Crystal, Case, Functional, Remark, Result
a-SiO2 with an OH site density of 4.1 sites/nm², "reaction O-H* + Hf(NO3)4 → O-Hf(NO3)3* + HNO3 at a full inhibitor layer of acetic acid (bound by AcOH + OH* → C2H3O2* + H2O; 3.4 per nm²), less one molecule per cell,, 1.45 nm² supercell", optB88-vdW//r2SCAN+rVV10, not checked against measurements; one patch of a glass that a learned potential made; the slab has a lower form, "transition-state energy (relative to the separated reactants) -0.79 eV; activation barrier (from the adsorbed state) 0.71 eV; shift of the transition-state energy by the inhibitor (inhibited less uninhibited surface, each at its best site) -0.27 eV; reaction energy (from the separated reactants to the adsorbed products) -0.83 eV; reaction energy (from the separated reactants to the separated products) -0.29 eV"
bare W(110), "reaction Ru(tmm)(CO)3 → C7H5O3Ru* + H* (by C-H scission; Ru(tmm)(CO)3 = tricarbonyl(trimethylenemethane)ruthenium) at a full inhibitor layer of 3-hexyne (bound by hexyne → C6H9* + ½ H2; 3.4 per nm²), less one molecule per cell,, 1.48 nm² cell", r2SCAN+rVV10, not checked against measurements, "transition-state energy (relative to the separated reactants) -0.23 eV; activation barrier (from the adsorbed state) 0.84 eV; shift of the transition-state energy by the inhibitor (inhibited less uninhibited surface, each at its best site) 5.55 eV; reaction energy (from the separated reactants to the adsorbed products) -1.11 eV"